compound; system; theory; remark; lower bound on log₁₀(r_TiN(100)/r_Si3N4) at 150 °C; lower bound on log₁₀(r_TiN(100)/r_Si3N4) at 250 °C; lower bound on log₁₀(r_TiN(100)/r_Si3N4) at 350 °C; upper limit of lg(R_TiN(100)/R_Si3N4) at T = 150 °C; upper limit of lg(R_TiN(100)/R_Si3N4) at T = 250 °C; upper limit of lg(R_TiN(100)/R_Si3N4) at T = 350 °C
bare TiN(100) versus amorphous Si3N4 with 4.3 NH2 and 4.3 NH per nm²; "initial uptake of tricarbonyl(trimethylenemethane)ruthenium after the inhibitor N,N-dimethylaniline (100 Pa; a layer with a one-molecule gap in each cell wherever it stays), precursor at 10 Pa"; transition-state theory on r²SCAN+rVV10 (no better than guessing on published processes); "this method missed its lab check on sticking probabilities; first steps on ideal surfaces, not a film's selectivity; one patch of a glass that a learned potential made; the limits are for a further step that takes 1 s or no time; the slab has a lower form; this approach missed its lab check on selectivity"; 9.4; 5.3; -1.1; 13.4; 13.8; 11.4